First-principles data

formula, symmetry, case, method, result
NdSBr, "P2_1/c, monoclinic", T = 300 K, r2SCAN+rVV10, 100 × F_cubic/F_harmonic at classical thermal displacements 18; Γ_4ph as a percentage of Γ_total for heat-carrying phonons 8; wave-like tunneling share of κ_L in percent 7
Rb2MnP2S6, "P2_1/c, monoclinic", -, r2SCAN+rVV10, rubidium phonon band centre 62 1/cm; manganese phonon band centre 131 1/cm; phosphorus phonon band centre 416 1/cm; sulfur phonon band centre 229 1/cm
TlNbOBr4, "C2, monoclinic", -, r2SCAN+rVV10 and r2SCAN, maximum longitudinal piezoelectric modulus e 1.34 C/m2; largest longitudinal piezoelectric modulus d 21.8 pC/N; maximum shear piezoelectric coefficient d 20.5 pC/N; unsigned hydrostatic piezo coefficient d_h 11.3 pC/N; maximum longitudinal g coefficient 183 mV m/N; max. coupling kt² 22.8 %
Ba3AlS4Cl, "Pnma, orthorhombic", T = 300 K, r2SCAN+rVV10, median mean free path (MFP) of heat-conducting phonons 22 nm; median speed of heat-carrying phonons 2.1 km/s; median lifetime of the phonons responsible for heat conduction 9.0 ps
CdAl4As4Se, "R3m, rhombohedral", -, r2SCAN+SOC, undoped Seebeck coefficient at 900 K in the density-of-states scattering model -561 μV/K
PbSnTe2, "R3m, rhombohedral", -, r2SCAN and r2SCAN+rVV10, highest infrared-active longitudinal optical mode frequency 143 1/cm
Sr2GaAlS5, "Cmc2_1, orthorhombic", -, r2SCAN, powder SHG coefficient 3.85 pm/V; maximum second-order NLO coefficient d for co-polarized fundamental and SH waves 6.84 pm/V; Miller coefficient 0.054 pm/V
CaMoF6, "R-3, rhombohedral", -, r2SCAN+U and HSE06, highest infrared-active longitudinal optical mode frequency 663 1/cm